AsOF (P21, monoclinic) | rVV10 | avg. NN distance at the As site (3 neighbors) 1.846 Å
ZrMnRhGe (F-43m, cubic) | HSE06 hybrid DFT | computed Eg 0.94 eV
α-Hg2MoO4 (C2/c) | r2SCAN meta-GGA | effective mass of electrons 0.59 mₑ
Ge3SnC4 (Pm, monoclinic) | r2SCAN meta-GGA | D(E) averaged from about 0.2 eV below to about 0.2 eV above EF 0.234 states/eV per atom
Ni7AgIn4 (Imm2, orthorhombic), pressure: 10 GPa | BEEF-vdW | computed Eg 0.00 eV
Rb4ZrTiSb4 (I222, orthorhombic) | HSE06 hybrid DFT | computed Eg 0.73 eV
Cs3H2F (Cmcm, orthorhombic) | PET-MAD-S 1.6 (machine-learned potential) | volume 30.1 Å³/atom
TiPtGe (P4/nmm, tetragonal) | DFT (PBEsol) | frequency of the lowest Γ-point optical mode (negative values denote imaginary frequencies) 87.36 cm⁻¹